First-principles data

[Tersoff (force field)] monoclinic ordered Ge0.25Si0.75 [Cm, no. 8], biaxially strained by -1% in the (001) plane: V/N = 20.3 Å³ per atom
[PBE] hexagonal Zr3Si3N8 [P-6, no. 174]: ΔH_f = -1.24 eV atom⁻¹
[PET-OMat-S (machine-learned potential)] TbIrSi2 [Immm]: minimum optical phonon frequency ω_min at the Γ point (imaginary modes negative) = 84.94 cm⁻¹
[LAK] Mg3Al2S6 [R3]: theoretical minimum vertical band gap = 3.966 eV